r2SCAN run on tetragonal La2Hf2O5S2 (I4/mmm, no. 139) finished: B_0 = 131 GPa
HSEsol run on tetragonal Zn8Ge3SiO16 (P-4m2, no. 115) finished: computed bandgap = 3.8 eV